Calculated properties

According to r²SCAN shifted to the HSE06 gap with spin–orbit coupling, PbBe2(PO4)2 (P2_1/c) has a refractive index at 589 nm at 15° to the c axis of 1.75, a nb(589 nm) of 1.76 and a refractive index n at 15° from [100] (λ = 589 nm) of 1.77.

According to r²SCAN shifted to the HSE06 gap, YTaO2(TeO3)2 (Cmce) has a refractive index along the a axis at 589 nm of 2.21, a nb(589 nm) of 2.11 and a real part of the refractive index for E ∥ c at 589 nm of 2.07.